First-principles data

With HSE06 ΔSCF on r2SCAN+rVV10 geometries, we obtain for a surface Hf atom (bonded to 7 O; 1.9 Å below the adsorbate-free surface's top heavy atom) beside reacted ClF3 (split into ClF2 (on Hf) and F (on Hf)) on hydroxylated (-111) face of monoclinic-phase HfO₂ bearing 2.3 terminal and 2.3 bridging OH groups per square nanometer (surface coverage 0.76 nm⁻²) (remark: its lab check passed, but had no case like this; its calibration, in a metal, may not carry over; other products may be lower; less sure for a transition metal in a compound) a Hf 4f7/2 core-electron binding energy (CEBE) from the adsorbate-free substrate's vacuum level on a scale anchored to one measured line of 21.47 eV.